MoReS$_2$Se$_2$ in P$\bar{6}$m2, hexagonal, +1% (0001) biaxial strain, out-of-plane dimension fixed | LDA | theoretical electronic band gap 0.00 eV
Li2GeWO6 in P4/m | HSE06 | theoretical electronic band gap 2.98 eV
InN$_3$ScY in P3m1, trigonal, under biaxial strain of -0.8% in the (10$\bar{1}$0) plane | PBEsol | theoretical electronic band gap 1.08 eV
CdHgSe2 in P-4m2 | r²SCAN (remark: doubtful: the gap is so narrow that the bands may be crossed or inverted) | theoretical electronic band gap 0.13 eV